Simulation summary

Within DFT (PBEsol), barium calcium ruthenium oxide (BaCaRu2O6) (No. 123) is found to have a heat of formation of -1.83 eV/atom.